Q: What does r2SCAN give for monoclinic HfCrLi₂S₄ (P2/m, No. 10)?
A: The net magnetic moment μ is 0.0 μB per atom.

Q: What does r2SCAN give for LaIrPd2Al4 (R-3m)?
A: The ΔH_f is -0.8 eV atom⁻¹.

Q: What does r2SCAN give for Ni5InTe (P4/mmm)?
A: The spectral extent of optical hyperbolicity is 0.00 eV and the mean imaginary part of the interband dielectric function from 800 to 2500 nm is 58.

Task: estimate the r2SCAN+rVV10 result for triclinic C₁₃H₈AgF₃N₄O₃S₂ (P1̄, No. 2).
Answer: electron DOS effective mass 5.4 m_0, effective conduction band density of states (300 K) 3.2e+20 cm⁻³, energy distance from the lowest conduction band to the next 0.01 eV, m_h* (DOS) 14 m_0, effective valence band density of states (300 K) 1.3e+21 cm⁻³ and energy separation between the two highest valence bands 0.18 eV

Q: What does r2SCAN give for orthorhombic PtPd₂Si (Fmmm, No. 69)?
A: The mean imaginary part of the interband dielectric function from 800 to 2500 nm is 42.

Q: What does r2SCAN give for LaAu2Zn6 (P4/mmm)?
A: The N(E_F) is 0.31 per eV per atom.

Task: estimate the r2SCAN result for orthorhombic ZrNd₂Se₅ (Pnma, No. 62).
Answer: elastic stiffness C44 45.3 GPa, elastic stiffness C55 34.7 GPa and elastic stiffness C66 41.7 GPa

Q: What does r2SCAN give for monoclinic cuprous oxide (P2₁/m, No. 11)?
A: The mean Bader atomic volume of copper is 13.5 Å3 and the mean Bader atomic volume of oxygen is 10.5 Å3.

Q: What does r2SCAN give for monoclinic In₅Mn₂Zr₄ (P2/m, No. 10)?
A: The elastic stiffness C44 is 65.4 GPa, the elastic stiffness C55 is 45.7 GPa, the elastic stiffness C66 is 68.7 GPa, the elastic stiffness C15 is -14.0 GPa, the elastic stiffness C25 is -2.5 GPa and the elastic stiffness C35 is 4.6 GPa.

Q: What does r2SCAN give for tetragonal InTi₅Sb₂ (I4/mcm, No. 140)?
A: The elastic stiffness C11 is 229 GPa, the elastic stiffness C12 is 98.6 GPa, the elastic stiffness C13 is 56.4 GPa, the elastic stiffness C33 is 213 GPa, the elastic stiffness C44 is 50.7 GPa and the elastic stiffness C66 is 81.7 GPa.

Q: What does r2SCAN give for monoclinic GaPt₂Y₂ (C2/c, No. 15)?
A: The gallium 4p occupation number per atom is 2.5 and the occupied Ga 4p band center relative to the Fermi level is -2.93 eV.

Task: estimate the r2SCAN+rVV10 result for monoclinic MgCa₂Cl₆ (C2/m, No. 12).
Answer: electron band mass 1.20 m_0